First-principles data

| crystal | space group | system | theory | result |
|---|---|---|---|---|
| InGa4As2Sb3 | Cm | P substituting for Sb (next to 4 Ga), 1 in 9 | MACE-MPA-0 (machine-learned potential) | substitution energy -0.35 eV |
| Ba₄Pd₄LiAg₃Zn₄ | R3m | - | DFT-r2SCAN | formation energy -0.43 eV per atom |
| LaPtSi₂ | Cmcm | neutral vacancy on the Si sublattice (3-fold site), 32-atom supercell | DFT-HSE06 | density of states within about 0.4 eV of the Fermi level 0.305 states/eV per atom |
| Ba₃ScTa₂O₉ | P3̄m1 | substitutional N on the O site (next to 2 Ta), 1-in-18 replacement | DFT-r2SCAN | lattice constant a 5.816 Å; lattice constant c 7.127 Å; mean distance from the doped site to its 2 nearest neighbours 1.990 Å; change in volume per atom 0.186 % |
| Bi₂SeO₆ | Ccce | (110) surface, film thickness 5.3 Å | DFT-HSE06 | calculated smallest direct gap 4.421 eV |
| Cu7Ge | Fm-3m | neutral Ge-on-Cu antisite (next to 12 Cu), 32-atom cell | DFT (LDA) | density of states within about 0.4 eV of the Fermi level 0.310 states/eV per atom |
| K2NaSbO4 | I-4 | (100) surface, 9.2 Å film | DFT-r2SCAN | ionization energy 6.33 eV |
| BaPt2Zn4 | - | (100) film, about 8 Å thick (on the ordered crystal's own axes), with Ga for the outermost Zn | DFT-HSE06 | work function 3.85 eV |
| Pt₅P₂ | C2/c | (001) surface, film thickness 7.3 Å | DFT-HSE06 | work function 5.19 eV |
| Sc₁₀Sb₃As₅Se₂ | Pm | - | HISS | density of states within about 0.4 eV of the Fermi level 0.208 states/eV per atom; energy of mixing from Sc5Sb4Se and Sc5As4Se in the I4/m structure 27.88 meV/atom |
| TiTaNbMo₆ | Fmm2 | (110) surface, film thickness 8.6 Å | r2SCAN+SOC | density of states within about 0.2 eV of the Fermi level 0.806 states/eV per atom |
| Na₂TiO₃ | C2/c | (001) surface, film thickness 5.0 Å | DFT-HSE06 | electron affinity 0.96 eV |